DFT results

When a neutral vacant Fe site in Hf3Ru4Fe [P4/mmm, #123] (32-atom cell) is calculated with DFT-r2SCAN, the mean outward displacement of first-shell atoms from the defect site is -0.005 Å and the displacement d_max of the most displaced host atom is 0.090 Å.
We ran DFT-HSE06 on a neutral vacant Si site (next to 6 Si, 2 Ti, 2 V and 2 Zr) in ZrTiV2Si8 [P1, #1] (36-atom cell, from the pure elements) (remark: doubtful: it includes the strain energy of another functional's geometry) and found that its ΔEf is 0.22 eV.
We ran DFT-PBEsol on RuNi5 [Amm2, #38] and found that its E_f is 0.09 eV atom⁻¹.
We ran DFT-PBEsol on FeCoZn [I4mm, #107] and found that its mean atomic volume is 11.5 Å³/atom.